- amorphous InGaZnO4 of low density (4.75 g/cm³), Zn atom (bonded to 3 O; to 4 O without the defect; 2.56 Å from the defect) at an O vacancy (charge 0; the missing O was bonded to 1 In and 2 Zn; nearest metals In at 2.0 Å, Zn at 2.2 Å, Zn at 2.6 Å, Ga at 3.1 Å and Ga at 3.3 Å): r²SCAN (remark: such values missed their lab check; a learned potential made the glass; includes a lasting rearrangement of the glass) nuclear quadrupole coupling constant C_Q of ⁶⁷Zn 47.0 MHz, η (EFG) 0.79